Formula, System, Theory, Remark, Result
α-cristobalite SiO2(101) surface with 4.9 single silanol groups/nm², "reaction O-Pd(acac)* + HCOOH → O-Pd(O2CH)* + Hacac (co-reactant's ligand exchange; following O-H* + Pd(acac)2 → O-Pd(acac)* + Hacac; the grafted Pd is bonded to one O and one OH of the surface), cell area 1.63 nm²", RPBE//r²SCAN+rVV10, not checked against measurements, "adsorption energy before reaction (negative if bound) -0.23 eV; reaction energy (from the separated reactants to the separated products, at the best site found) 0.58 eV; reaction energy (from the separated reactants to the adsorbed products, before desorption) 1.02 eV"
β-Si3N4(0001) slab with 6.0 NH2 and 6.0 NH surface sites per nm², "reaction N-SiH2(NHtBu)* + NH2 → N-SiH(NHtBu)* + NH3 (hydrogen abstraction by a radical; following N-H* + SiH2(NHtBu)2 → N-SiH2(NHtBu)* + tBuNH2; the grafted Si is bonded to one NH of the surface), cell area 1.50 nm²", RPBE//r²SCAN+rVV10, not checked against measurements; no other adsorption site was searched, adsorption energy before reaction (negative if bound) 0.00 eV
clean (11-20) face of InN, "reaction AlCl3(g) → AlCl2* + Cl* (dissociative adsorption; AlCl2 goes to the In atom and Cl to the N atom) at two bonded surface atoms (bare In and bare N), 1.40 nm² supercell", HSE06-D3(BJ)//r²SCAN+rVV10, not checked against measurements, adsorption energy before reaction (negative if bound) -4.12 eV; reaction energy (from the separated reactants to the product) -1.19 eV
Si(100)-(2×1) passivated with one Cl per dimer atom (two per dimer), "etch step (*Si)2(*SiCl)SiCl + Cl(g) → (*Si)(*SiCl)SiCl2 + *Si• (Cl• breaking the Si-Si back bond; biaxially strained by +2%), 1.23 nm² supercell", HSE06-D3(BJ)//r²SCAN+rVV10, not checked against measurements; without the halogen atom's spin-orbit coupling, adsorption energy before reaction (negative if bound) -0.23 eV; reaction energy (from the separated reactants to the product) -1.51 eV